Calculated properties

crystal; system; method; remark; result
a-HfO2 with a surface OH coverage of 6.7 per nm²; "reaction [C4H10O3P]H* + Hf(MeCp)2Me(OMe) → [C4H10O3P]Hf(MeCp)2(OMe)* + CH4 (Hf(MeCp)2Me(OMe) = methoxo(methyl)bis(methylcyclopentadienyl)hafnium) at a full inhibitor layer of butylphosphonic acid (bound by BuPO3H2 + OH* → PC4H10O3* + H2O; 3.3 per nm²), 1.19 nm² cell"; r2SCAN+rVV10; "not checked against measurements; one patch of a glass that a learned potential made"; "E_TS − E(separated reactants) 0.07 eV; activation energy E_a referenced to the adsorbed state 0.99 eV"
amorphous Si3N4 surface with 4.3 NH2 nm⁻² and 4.3 NH nm⁻²; "reaction Ru(C6H6)(chd) → Ru(C6H6)* + chd (Ru(C6H6)(chd) = (benzene)(1,3-cyclohexadiene)ruthenium) at a full inhibitor layer of acetylacetone (enol) (bound by Hacac + NH2* → C5H7O2* + NH3; 3.4 per nm²), less one molecule per cell,, 1.16 nm² cell"; r2SCAN+rVV10; "not checked against measurements; from a constrained structure, not a true saddle; its edge-sharing tetrahedra may be unusually reactive; one patch of a glass that a learned potential made; the slab has a lower form; the true top may be higher"; "E_TS − E(separated reactants) 2.92 eV; activation energy E_a referenced to the adsorbed state 3.61 eV; ΔE_TS, inhibited minus uninhibited surface, each at its best site 1.10 eV"
hydroxylated (101) surface of α-cristobalite SiO2, 4.9 OH nm⁻², all single silanols; "reaction O-Zr(NMe2)3* + H → O-Zr(NMe2)2* + HNMe2 (ligand's removal by a hydrogen atom; following O-H* + Zr(NMe2)4 → O-Zr(NMe2)3* + HNMe2; the grafted Zr is bonded to one O and one OH of the surface), 1.63 nm² cell"; HSE06-D3(BJ)//r2SCAN+rVV10; "not checked against measurements; a lower path may exist"; saddle-point energy relative to the separated reactants -0.30 eV
bare Mo(110); "reaction Mo(NMe2)4 → C8H23MoN4* + H* (by C-H scission; Mo(NMe2)4 = tetrakis(dimethylamido)molybdenum) at a full inhibitor layer of butanethiol (bound by BuSH → C4H9S* + ½ H2; 5.9 per nm²), 1.54 nm² cell"; optB88-vdW//r2SCAN+rVV10; "not checked against measurements; a structure isn't fully relaxed; from a constrained structure, not a true saddle; its electronic state is in doubt; the inhibitors move aside, over an unknown barrier"; "E_TS − E(separated reactants) 6.53 eV; activation energy E_a referenced to the adsorbed state 7.18 eV; ΔE_TS, inhibited minus uninhibited surface, each at its best site 9.95 eV"
a-BN (sp²); reaction B-N + HF → B-F + H-N of one molecule with one B-N bond, at one 1.48 Å bond picked for a low transition state, with the attacked B bonded to 3 N, and the leaving N to 3 B at angles of 102° and 143° to the bond; r2SCAN on r2SCAN+rVV10 geometries; "barely checked against measurements; the glass is a bond-switching model; probably about 0.2 eV too low, to judge by coupled cluster on molecules; the highest of 2 saddles; the H passes by way of another atom"; "ΔE‡ (relative to the separated gas molecule and glass) -0.35 eV; barrier height from the molecule's lowest-energy configuration adjacent to the bond 0.06 eV"
bare (110) face of tungsten; "reaction Ta(NtBu)(NMe2)3 → C10H26N4Ta* + H* (by C-H scission; Ta(NtBu)(NMe2)3 = (tert-butylimido)tris(dimethylamido)tantalum) at a full inhibitor layer of aniline (bound by aniline → C6H6N* + ½ H2; 2.0 per nm²), 1.48 nm² cell"; optB88-vdW//r2SCAN+rVV10; not checked against measurements; "E_TS − E(separated reactants) -0.56 eV; activation energy E_a referenced to the adsorbed state 0.70 eV; ΔE_TS, inhibited minus uninhibited surface, each at its best site 2.71 eV; reaction energy from the separated reactants to the adsorbed products -1.33 eV"
a-Al2O3 with a surface OH coverage of 7.2 per nm²; "reaction AcOH → OAc* + H* (by O-H scission; AcOH = acetic acid), 1.11 nm² cell"; HSE06-D3(BJ)//r2SCAN+rVV10; "r2SCAN+rVV10 missed its lab check on barriers; one patch of a glass that a learned potential made; the slab has a lower form"; E_TS − E(separated reactants) -1.03 eV
bare (0001) face of ruthenium; "reaction Ru(EtCp)2 → C14H17Ru* + H* (by C-H scission; Ru(EtCp)2 = bis(ethylcyclopentadienyl)ruthenium) at a full inhibitor layer of hexanethiol (bound by HexSH → C6H13S* + ½ H2; 5.7 per nm²), less one molecule per cell,, 1.57 nm² cell"; optB88-vdW//r2SCAN+rVV10; not checked against measurements; "E_TS − E(separated reactants) 1.11 eV; activation energy E_a referenced to the adsorbed state 1.87 eV; ΔE_TS, inhibited minus uninhibited surface, each at its best site 2.79 eV; reaction energy from the separated reactants to the adsorbed products 0.28 eV"
a-SiCN:H (21 at.% H, Si46N32C26H28); reaction Si-C + HF → Si-F + H-C of one molecule with one Si-C bond, at one 1.96 Å bond picked for a low transition state, with the attacked Si bonded to 1 N and 3 C, and the leaving C to 4 Si at angles of 85°, 110° and 132° to the bond; r2SCAN on r2SCAN+rVV10 geometries; "barely checked against measurements; the glass is a bond-switching model; this glass's gap and easiest reactions may be those of defects; probably about 0.2 eV too low, to judge by coupled cluster on molecules"; "ΔE‡ (relative to the separated gas molecule and glass) 0.34 eV; barrier height from the molecule's lowest-energy configuration adjacent to the bond 0.94 eV"
hydroxylated anatase TiO2(001), with 4.7 terminal OH per nm²; reaction O-H* + MoO2Cl2 → O-MoO2Cl* + HCl (first ligand exchange), 1.28 nm² cell; RPBE//r2SCAN+rVV10; r2SCAN+rVV10 missed its lab check on barriers; "saddle-point energy relative to the separated reactants 0.64 eV; backward barrier from the adsorbed products 0.58 eV"
clean TiN(100); "reaction [C5HF6O2]* + Ru(tmm)(CO)3 → [C5HF6O2]Ru(tmm)(CO)2* + CO (Ru(tmm)(CO)3 = tricarbonyl(trimethylenemethane)ruthenium) at a full inhibitor layer of hexafluoroacetylacetone (enol) (bound by Hhfac → C5HO2F6* + ½ H2; 2.8 per nm²), less one molecule per cell,, 1.78 nm² cell"; rev-vdW-DF2//r2SCAN+rVV10; "not checked against measurements; a structure isn't fully relaxed; from a constrained structure, not a true saddle; its electronic state is in doubt"; "E_TS − E(separated reactants) 2.98 eV; activation energy E_a referenced to the adsorbed state 3.40 eV"
bare Cu(111); "reaction Ru(tmm)(CO)3 → Ru(tmm)(CO)2* + CO* (Ru(tmm)(CO)3 = tricarbonyl(trimethylenemethane)ruthenium) at a full inhibitor layer of butylphosphonic acid (bound by BuPO3H2 → PC4H10O3* + ½ H2; 5.4 per nm²), 1.48 nm² cell"; r2SCAN+rVV10; "not checked against measurements; a higher saddle may lie on the way; a surface atom is drawn up, over an unknown barrier; an unconfirmed saddle; the inhibitors move aside, over an unknown barrier"; "E_TS − E(separated reactants) 2.99 eV; activation energy E_a referenced to the adsorbed state 3.37 eV; ΔE_TS, inhibited minus uninhibited surface, each at its best site 3.75 eV"